Simulation summary

formula, system, method, mean ruthenium–oxygen distance for coordinated OH⁻ [Å], ⟨r(Ru–OH2)⟩ [Å], "average hydrogen-bond number ⟨NHB⟩ (donor: solute, acceptor: outer waters)", mean number of HOH···solute hydrogen bonds from the outer waters
[Ru(OH)2(H2O)4] (solvent: water), "octahedral, singlet", B3LYP-D4/C-PCM with 12 explicit outer waters, 2.124, 2.184, 9.7, 6.7
[Ru(OH)(H2O)5]⁺ dissolved in water, "octahedral, singlet", B3LYP-D4/C-PCM with 12 explicit outer waters, 2.125, 2.167, 10.3, 6.7